compound, symmetry, method, remark, formation energy from the elements [eV atom⁻¹]
BiCdMgK₃O₆, #5, HSE06, -, -1.5
Ba4PC, P2/m, r²SCAN, -, -0.3
ScPd2Ag, P4/mmm, TM, -, -0.6
CdCs₂Cl₂Br₂, #139, WC, -, -1.8
Au₄AgBa₂As₃, #115, PBEsol+D3(BJ), -, -0.5
K2Ca2BiAs, P4mm, LDA, doubtful: it includes the strain energy of another functional's geometry, -0.8
Al₂Ga₂N₃As, #35, PBEsol, -, -0.5
Mo₃Ge₄Si₂, #21, r²SCAN, -, -0.2
Na₂Te₅, #12, PBEsol, -, -0.4
Na₆OPo₂, #164, MS-B86bl, -, -0.9
TiCd₂Se₂S₂, #42, r²SCAN, -, -1.0
Hg₅MgSe₄Te₂, #157, PBEsol, -, -0.3
AuAg₃Nb, #8, optB88-vdW, doubtful: it includes the strain energy of another functional's geometry, 0.2
Bi₂SnS₂Te₂, #160, LDA, -, -0.3
LaInO, P4/nmm, MACE-MPA-0 (machine-learned potential), -, -2.2
CrWMo2Pt8, I4/mmm, HSE06, -, -0.3
TiRh2In, P4/mmm, LDA, -, -0.7
BiRh₂Fe₂Ba₂As₃, #5, MS-B86bl, -, -0.5
InVTiC, #186, HSE06, -, -0.6
Ba2Y2AsP, Imma, HSE06, -, -1.0
BiRh₄Mn₄Sb₃, #215, HSE06, -, -0.5
LaSO, #64, r²SCAN+rVV10, -, -3.0
Y2TeS, R-3m, SevenNet-l3i5 (machine-learned potential), -, -1.7
Ag₂IrRuLa₄, #6, PBEsol, -, -0.4
PdRh₂V, #123, r²SCAN, -, -0.3
CaLi₂OSe, #123, PBEsol, -, -1.9
Zn₃Mg₃S₂Te₄, #8, PET-MAD-S 1.6 (machine-learned potential), -, -0.9
InLa₂Si, #38, r²SCAN, -, -0.7
Sn₂ZnCa₃, #123, r²SCAN+SOC, -, -0.5
PTaO₄, #38, r²SCAN, -, -2.4
Sc₃C₂, #166, HSE06, -, -0.6
MoVS3Se, P3m1, MACE-MPA-0 (machine-learned potential), doubtful: it includes the strain energy of another functional's geometry, -0.8